First-principles data

With r2SCAN, we obtain for the (100) face of tetragonal BaMnFeP₂ (I4̄m2) (slab thickness = 3.8 Å) an average nearest-neighbor distance ⟨d_NN⟩ of 2.449 Å, a film thickness t from the outermost nuclear positions of 4.473 Å and a smallest interatomic separation of 2.205 Å.
With r2SCAN, we obtain for a neutral hydrogen monovacancy in tetragonal K₃H₂F (I4/mmm) (calculated in a cell of 30 atoms) a mean outward NN displacement Δr around the defect of 0.072 Å and a largest host-atom relaxation distance of 0.097 Å.
Calculations on a neutral tantalum monovacancy (site 2 of 3) in orthorhombic Ta₄NbV₃C₈ (Pmm2) (relative to the pure elements, supercell of 32 atoms) with HSE06 (remark: doubtful: it includes the strain energy of another functional's geometry) yield a formation enthalpy of 4.8 eV.
Calculations on a neutral magnesium monovacancy (3-fold site) in monoclinic CaMg₂Al₂N₄ (Cm) (calculated in a cell of 27 atoms) with HSE06 yield a calculated largest spacing between adjacent energy levels near the Fermi level of 1.641 eV, a calculated energy separation between the highest filled and lowest empty states of 0.340 eV, a net spin magnetization integrated over the cell of 2 μB and a highest spin moment of any atom of 0.545 μB.
Calculations on the (10-10) surface of Sc3Cu4Si2 (P-62m) (16.4 Å film) with r2SCAN yield an average nearest-neighbor distance ⟨d_NN⟩ of 2.519 Å, a film thickness t from the outermost nuclear positions of 15.44 Å and a smallest interatomic separation of 2.419 Å.
With r2SCAN, we obtain for the (010) face of monoclinic ordered In₀.₈Ga₀.₂As₀.₈Sb₀.₂ (Cm) (slab thickness = 4.3 Å) a conduction band minimum below the vacuum level of 3.5 eV.
Calculations on monoclinic ordered In₀.₂₅Al₀.₅Ga₀.₂₅P₀.₇₅As₀.₂₅ (Pm) with HSE06 yield a S-wave velocity of the polycrystalline material of 3.450 km/s and a θ_D from elastic constants of 406.0 K.
Calculations on the (100) surface of NaFeP (P4/nmm) (11.3 Å film) with HSE06 yield a D(E) averaged from about 0.2 eV below to about 0.2 eV above E_F of 0.202 states/eV per atom, a degree of spin polarisation around E_F of 51.73 % and a highest spin moment of any atom of 2.947 μB.
Calculations on orthorhombic Sr₅Ge₂Sb (Fmmm) with SCAN+rVV10 yield a D(E) averaged from about 0.4 eV below to about 0.4 eV above E_F of 0.288 states/eV per atom.
With HSE06, we obtain for Zn substituting for Ge in cristobalite-like GeSe2 (I-42d) (10% Zn) a calculated largest spacing between adjacent energy levels near the Fermi level of 1.746 eV and a calculated energy separation between the highest filled and lowest empty states of 0.000 eV. In experiments on undoped GeSe2 (amorphous), the optical gap is 2.1 eV (298 K).
With HSE06, we obtain for rhombohedral PdAu₁₂In₆ (R3̄) (remark: doubtful: it includes the strain energy of another functional's geometry) a formation energy per atom of -0.2 eV atom⁻¹.
Calculations on an antimony dopant on a vanadium site in monoclinic SrVO₃ (P2₁/m) (1 of 6 replaced) with HSEsol yield a calculated energy separation between the highest filled and lowest empty states of 1.471 eV, a net spin magnetization integrated over the cell of 4 μB and a highest spin moment of any atom of 0.785 μB.